r²SCAN+rVV10 run on unsaturated bond on Si coordinated by two Si atoms and one O atom close to where the HfO2/SiO2 film meets the Si(001) surface (model 2), 0.5 Å into the Si from interface 4, the lower (001) face of Si against SiO2, total charge 0, reaction: Si• + H2 → Si-H + H (remark: one path at one site in one model; the same calculation in HSE06 missed its lab check) finished: ΔE_rxn (separated reactants → separated products) = 0.99 eV